First-principles data

Compound, Symmetry, System, Functional, 589 nm refractive index with excitonic contributions included, experiment
rhombohedral O3SrZr, R3c, -, HSE06+BSE, 2.179, -
orthorhombic perovskite BiInO3, Pna21, "(010)-plane biaxial strain: +1.5%, cell clamped out of plane", HSE06+BSE, 2.537, -
monoclinic Mg2O7V2, C2/m, -, G0W0+BSE, 2.145, -
rhombohedral Ca2Cl6CsNa, R3, same cell size and shape as NaSr2CsCl6, HSE06+BSE, 1.772, -
tetragonal O6SbScSr2, I4/m, -, HSE06+BSE, 2.070, -
Be2SSe, P-4m2, +1.6% uniaxial strain along [110], HSE06+BSE, 2.555, -
monoclinic CaGeO5Zr, C2/c, -, HSE06+BSE, 2.002, -
orthorhombic Be2SSe2Zn, Cmc21, -, G0W0+BSE, 2.505, -
tetragonal CaO6Ta2, P4/mmm, same cell size and shape as SrTa2O6, HSE06+BSE, 2.307, -
tetragonal CaCl4Pb, P4/mmm, -, HSE06+BSE, 2.202, -
orthorhombic InN2Sc, Pmmn, pressure: 2 GPa, HSE06+BSE, 2.982, -
orthorhombic MgS2Zn, Pmn21, -, HSE06+BSE, 2.357, -
rhombohedral Cl3GeH4N, R3, pressure: 1 GPa, G0W0+BSE, 2.009, -
cubic GeO, P213, -, HSE06+BSE, 2.777, GeO (amorphous): refractive index = 1.78
cubic HfMg2O4, Fd-3m, pressure: 4 GPa, HSE06+BSE, 1.934, -
tetragonal O8TaTi2Y, I-4m2, -, HSE06+BSE, 2.311, -